Calculated properties

orthorhombic Ba4AgAuO6 (Cmcm, #63)
functional: GW (G0W0 from r²SCAN)
calculated bandgap energy: 3.31 eV

SrNb(BO3)2 (P-1)
functional: r2SCAN
stiffness matrix element C44: 35.5 GPa
stiffness matrix element C55: 37.3 GPa
stiffness matrix element C66: 68.1 GPa
stiffness matrix element C14: -20.2 GPa
stiffness matrix element C15: 9.6 GPa
stiffness matrix element C16: -3.4 GPa

La3Mn4CmO12 (Pm)
functional: r²SCAN+U
average volume per atom: 12.2 Å³ per atom

AEL-type aluminum orthophosphate
functional: r2SCAN
electron effective mass along c: 0.59 m_0
me*[010]: 0.63 m_0
electron effective mass along [100]: 0.66 m_0

monoclinic RbKCuAs (P2_1/m, #11)
functional: r²SCAN+rVV10
me*[010]: 0.22 m_0
electron effective mass along [100]: 0.70 m_0
out-of-plane (⊥ ab) electron effective mass m*: 0.88 m_0

monoclinic Ti3Ni2Rh2 (C2/m, #12)
functional: r2SCAN
mean interband ε″ (800–2500 nm): 46

orthorhombic SrGdAuTe3 (Cmcm, #63)
functional: r²SCAN+rVV10 shifted to the HSE06 gap
real part of the refractive index for E ∥ a at 589 nm: 3.49
refractive index nb at 589 nm: 3.55
refractive index at 589 nm for light polarized along c: 3.68

monoclinic NaPbPdO4 (C2/c, #15)
functional: r²SCAN shifted to the HSE06 gap
calculated optical absorption onset relative to Eg: 0.32 eV
photon energy at which the direct absorption coefficient reaches 10 μm⁻¹: 2.20 eV
direct-transition absorption coefficient α(589 nm): 3.9 per μm
theoretical maximum power conversion efficiency of a 0.5 μm thick solar cell from direct absorption: 18.7 %

cubic MgNbOsAl (F-43m, #216)
functional: HSE06
calculated bandgap energy: 0.78 eV

Na2Cr2AsS6 (C2/m)
functional: r2SCAN
b-axis hole effective mass: 0.68 m_0
m* of holes at 2° from the a-axis: 1.0 m_0
mh at 2° to the (001) plane normal: 20 m_0

monoclinic La8FeIn2 (C2/m, #12)
functional: r2SCAN
average volume per atom: 31.6 Å³ per atom

hexagonal CePtIn (P-62m, #189)
functional: r2SCAN
electron occupation of the 5d subshell per cerium atom: 2.2
normalized first moment of the occupied Ce 5d projected density of states about EF: -2.56 eV
electron occupation of the 4f subshell per cerium atom: 1.2
normalized first moment of the occupied Ce 4f projected density of states about EF: -0.25 eV
electron occupation of the 5d subshell per platinum atom: 8.9
normalized first moment of the occupied Pt 5d projected density of states about EF: -3.39 eV